hexagonal-diamond Ge (P63/mmc), +3% shear strain between [0001] and [1-100] by HSE06 → calculated E_gap 0.3 eV
BaMg2LaFe (P4/mmm), +2% biaxial strain in the (001) plane by r2SCAN → a-axis length 5.501 Å, c 4.845 Å, density ρ 4.312 g/cm³, mean nearest-neighbour (NN) spacing 2.802 Å, shortest bond length from Fe to its first coordination sphere 2.423 Å, longest Fe bond length in the first coordination shell 2.750 Å